Calculated properties

beta-MoO$_{3}$
functional: r2SCAN meta-GGA
ν of the strongest IR band: 149 cm⁻¹
intensity of the strongest IR band: 2691 km/mol
sum of IR intensities: 8621 km/mol
wavenumber of the highest-lying longitudinal polar phonon: 1016 cm⁻¹

YTiSbO$_{6}$ (P-31c), T = 300 K
functional: r2SCAN meta-GGA
third-order anharmonic force in classically sampled thermal configurations as a percent of the harmonic force: 14
percentage share of four-phonon interactions in the scattering of heat-conducting phonons: 3
percentage of lattice thermal conductivity from wave-like tunnelling: 5

Rb2O2 (Immm)
functional: HSE06 hybrid DFT
optical dielectric constant: 2.44
refractive index (RI): 1.56
double refraction: 0.065
sub-bandgap reflectance: 0.048
electronic polarizability: 6.84 Å³ per formula unit

AlTi4N3 (P63/mmc), at 600 K
functional: r2SCAN meta-GGA
median v$_{g}$ (heat carriers, lowest-κ direction): 3.2 km s⁻¹
median relaxation time of heat-carrying phonons along the lowest-κ direction: 7.4 ps

SrB$_{12}$H$_{12}$ (P31c)
functional: r2SCAN meta-GGA
strontium phonon band centre: 99 cm⁻¹
boron phonon band centre: 726 cm⁻¹
hydrogen phonon band centre: 1388 cm⁻¹

MgZnSeS (P3m1)
functional: r2SCAN meta-GGA
root-mean-square displacement of magnesium along the c axis at 298 K: 0.119 Å
root-mean-square displacement of magnesium perpendicular to the c axis at 298 K: 0.111 Å
root-mean-square displacement of zinc along the c axis at 298 K: 0.114 Å
root-mean-square displacement of zinc perpendicular to the c axis at 298 K: 0.114 Å
root-mean-square displacement of selenium along the c axis at 298 K: 0.103 Å
root-mean-square displacement of selenium perpendicular to the c axis at 298 K: 0.100 Å

Sc$_{2}$TiO$_{5}$ (Cmcm), T = 600 K
functional: r2SCAN meta-GGA
frequency at which the normalised accumulated lattice thermal conductivity for 100 nm crystallites reaches 50%: 107 cm⁻¹
frequency at which the normalised accumulated lattice thermal conductivity for 100 nm crystallites reaches 90%: 367 cm⁻¹

melilite-type Ba$_{2}$MnSi$_{2}$O$_{7}$
functional: r2SCAN+U
specific heat at constant volume at 298 K: 0.436 J g⁻¹ K⁻¹

CuMnO2 (C2/m)
functional: r2SCAN+U
copper phonon band centre: 160 cm⁻¹
manganese phonon band centre: 270 cm⁻¹
oxygen phonon band centre: 463 cm⁻¹

RbP$_{4}$N$_{7}$ (Pnma)
functional: r2SCAN meta-GGA
wavenumber of the highest-lying longitudinal polar phonon: 1366 cm⁻¹

MgCdTeSe (Cc)
functional: r2SCAN+rVV10
E_above_hull: 74 meV/atom
atomisation energy per atom: 3.01 eV/atom
mass density: 4.69 g/cm^3
ΔE$_{f}$ with SOC: -0.915 eV/atom

Mg$_{2}$Tl (P-62m)
functional: r2SCAN meta-GGA
superconducting critical temperature T$_{c}$ at μ* = 0.10: 1.3 K
superconducting critical temperature T$_{c}$ at μ* = 0.16: 0.43 K

HoCr$_{6}$Ge$_{6}$ (Amm2)
functional: r2SCAN meta-GGA
F$_{vib}$(50 K): 33 meV/atom
F$_{vib}$(100 K): 30 meV/atom
F$_{vib}$(200 K): 13 meV/atom
F$_{vib}$(298 K): -15 meV/atom
F$_{vib}$(600 K): -143 meV/atom
F$_{vib}$(1000 K): -372 meV/atom

MgCoF$_{4}$ (I4$_{1}$md), T = 600 K
functional: r2SCAN+U
third-order anharmonic force in classically sampled thermal configurations as a percent of the harmonic force: 29
percentage share of four-phonon interactions in the scattering of heat-conducting phonons: 15
percentage of lattice thermal conductivity from wave-like tunnelling: 17

NASICON-type KSn$_{2}$(PO$_{4}$)$_{3}$, T = 600 K
functional: r2SCAN meta-GGA
median heat-carrier MFP: 7.0 nm
κ-weighted median phonon speed: 2.9 km s⁻¹
κ-weighted median phonon relaxation time: 2.4 ps

CaAl$_{2}$O(BO$_{3}$)$_{2}$ (R-3c), T = 600 K
functional: r2SCAN meta-GGA
lattice thermal conductivity along the a axis within a single 100 nm grain: 2.3 W/(m K)
single-grain lattice thermal conductivity κ$_{l}$ (b axis, 100 nm grain): 2.3 W/(m K)
lattice thermal conductivity κ$_{L}$ of an individual 100 nm crystallite along the c axis: 1.9 W/(m K)